First-principles data

DFT-LDA run on Hf4SSe5Te2 [P3m1], neutral Va_Hf (site 2 of 4), cell size N_atoms = 36 finished: mean density of states in a window of roughly ±0.4 eV centred on E_F = 0.172 states/eV per atom
r²SCAN run on MgMoPt6 [P4/mmm], Al substituting for Mg, 1 in 4 finished: mean density of states in a window of roughly ±0.4 eV centred on E_F = 0.668 states/eV per atom
HSE run on ScPdAg [Cmcm] finished: mean density of states in a window of roughly ±0.4 eV centred on E_F = 0.378 states/eV per atom
BLYP run on Ta5NbC6 [P-3m1], neutral B_i, cell size N_atoms = 48 finished: mean density of states in a window of roughly ±0.4 eV centred on E_F = 0.313 states/eV per atom